DFT results

According to PET-OMat-S (machine-learned potential), the (0001) surface plane of hcp copper (14.9 Å slab) has a surface energy σ of 1.40 J/m². Experimentally, Cu (Fm-3m) has a mean surface energy of 1.67 J/m² (near melting point).

According to DFT-PBE, the (10-10) surface plane of wurtzite zinc sulphide [No. 186] (13.1 Å slab) (remark: doubtful: it includes the strain energy of another functional's geometry) has a surface energy σ of 0.39 J/m².

According to DFT (r2SCAN), the (11-20) surface of ThPb [R-3m] (7.0 Å film) has a surface energy σ of 0.95 J/m².

At the DFT-PBE level, the (0001) surface plane of D019 NbCo3 (4.1 Å slab) shows a surface energy σ of 2.53 J/m².